Computed values

crystal	space group	system	method	calculated band gap [eV]	experimental value
LaKSe2	P6_3/mmc, no. 194	-	RS-DDH	3.5	-
Mo5Ta	P-3m1, no. 164	-	TPSS	0.0	-
ZrMoW4	F-43m	-	LAK	0.0	-
Heusler SnPd2Sc	-	[001] axis strained uniaxially by +1%	DFT-PBEsol	0.0	unstrained SnPd2Sc (BiF3 type, Fm-3m): band gap = 0 eV (a metal, no gap)